First-principles data

According to rev-vdW-DF2 + harmonic transition-state theory, outward migration of boron at Cu(111) (2.0 boron atoms per square nanometer, reaching the best surface site from the best buried site no deeper than 2.15 Å) (remark: not checked against measurements) has a lg(k/s⁻¹) at 200 °C of 3.0, a lg(k/s⁻¹) at 300 °C of 4.8 and a lg(k/s⁻¹) at 400 °C of 6.0. According to r2SCAN-D4//PBE0-D3(BJ), the gas-phase reaction TeH(OEt) → TeH2 + MeCHO (remark: not checked against measurements) has a one-step enthalpy of the transition state relative to the reactants at 298 K of 225.6 kJ mol⁻¹.